Simulation summary

| Formula | Space group | Case | Method | Result |
|---|---|---|---|---|
| Al5P4As | No. 44 | at 4 GPa | r²SCAN | longest distance from Al to its first shell of neighbours 2.412 Å; change in volume -4.087 % |
| Mo2P3 | No. 187 | - | r²SCAN | resistivity at 300 K 24.8 μΩ cm |
| CaZrGeO5 | No. 15 | -1.6% biaxial strain in the (001) plane | HSE | theoretical smallest direct gap 5.806 eV |
| Sr4Ir2Pt2C3N | No. 69 | - | MACE-MPA-0 (machine-learned potential) | formation energy -0.31 eV/atom |
| GaAlN2 | No. 129 | at 2 GPa | r²SCAN | lattice constant a 2.914 Å; lattice constant c 8.266 Å; density 5.902 g/cm³; mean distance to the nearest neighbour 2.021 Å; shortest distance from N to its first shell of neighbours 1.989 Å; longest distance from N to its first shell of neighbours 2.150 Å |
| Ti3Mo3RhCu | No. 146 | - | PET-MAD-S 1.6 (machine-learned potential) | shear modulus (Hill average) 90.14 GPa; Young's modulus (Hill average) 230.0 GPa; elastic constant C11 287.8 GPa; elastic constant C12 108.6 GPa; elastic constant C13 118.8 GPa; elastic constant C33 269.5 GPa |
| HgAl2Se2Te2 | No. 5 | - | r²SCAN | formation energy -0.65 eV/atom |
| Cs2SI2Cl2Br2 | No. 69 | - | GGA-PBEsol | shear modulus (Hill average) 7.97 GPa; Young's modulus (Hill average) 20.49 GPa; highest zone-centre vibration of the computed cell 281.4 cm⁻¹; Poisson's ratio (Hill average) 0.285; longitudinal speed of sound in a polycrystal 2.478 km/s; transverse speed of sound in a polycrystal 1.359 km/s |